Compound; Space group; System; Functional; Result
orthorhombic RbK2LiGe2Si2; Pnma; (001) face; r²SCAN; surface energy 0.3 J/m2
tetragonal TiF2; P42/mnm; -; r²SCAN; calculated band gap 1.1 eV
hexagonal LiCaP; P63/mmc; -; r²SCAN; "density 2.24 g/cm³; cohesive energy 3.52 eV/atom"
Ga2TeSe2; I41md; -; r2SCAN+rVV10; formation energy -0.6 eV/atom
tetragonal garnet CaGeO3; -; -; r²SCAN; net magnetic moment 0.0 μB/atom
monoclinic Hf5C2; Cm; -; r²SCAN; states at Fermi level 0.39 per eV per atom
Nb3Fe2Pd; Fd-3m; double counting: fixed, bands: r2scan, kelvin: 600; r2SCAN+DMFT at 600 K with a fixed double counting, paramagnetic; "paramagnet's gap by DMFT 0.0 eV; mass enhancement by DMFT 1.30; electronic heat capacity coefficient γ by DMFT, per formula unit 19.4 mJ/(mol K²); paramagnet's largest lasting local moment along one axis by DMFT 0.50 μB; largest instantaneous local moment along one axis by DMFT 1.89 μB"
Ca4HfAs4; P-3; -; r²SCAN; volume 28 Å³/atom
tetragonal YCr2Si2; I4/mmm; -; r²SCAN; calculated band gap 0.0 eV
tetragonal AgAlGe2As4; I-4; -; r²SCAN; formation energy -0.1 eV/atom
tetragonal CrP2N5; P4/nmm; -; r2SCAN+rVV10; "largest atomic moment 0.86 μB; magnetisation 0.00 T; lead of parallel spins over the best other order -9 meV per magnetic atom"
monoclinic SrBi2O4; C2; -; optB86b-vdW; formation energy -1.7 eV/atom
orthorhombic NaSrAuHgAs2; Pmma; -; r2SCAN+rVV10; "density 7.43 g/cm³; energy above competing phases 27 meV/atom; cohesive energy 2.96 eV/atom; states at Fermi level 0.04 per eV per atom"
orthorhombic Sb3S4; Pnma; -; r2SCAN+rVV10; "density 4.56 g/cm³; energy above competing phases 38 meV/atom; cohesive energy 3.22 eV/atom"
tetragonal CoO(CO2)F; P4/nmm; -; r2SCAN+U+rVV10; "density 3.19 g/cm³; energy above competing phases 183 meV/atom"
trigonal La2MnAlSi2; P-3m1; -; r²SCAN; volume 23 Å³/atom
Ti15CrC16; Im-3m; -; r²SCAN; volume 10 Å³/atom
trigonal Y2Sc2ZrP3; P-3m1; -; r2SCAN+rVV10; calculated band gap 0.0 eV
orthorhombic MnCoB; Pnma; (010) face; r²SCAN; work function 4.1 eV
MnFe6In4TiO18; P21212; -; r2SCAN+U; volume 12 Å³/atom
orthorhombic LiFeSiO4; C2221; -; r²SCAN; net magnetic moment 0.0 μB/atom
Mg3SbN; P63/mmc; -; r²SCAN; formation energy -0.7 eV/atom
trigonal FeCoGe2; P-3m1; -; r²SCAN; formation energy 0.0 eV/atom
monoclinic Ba2Al2Se5; C2/c; -; r2SCAN+rVV10; volume 30 Å³/atom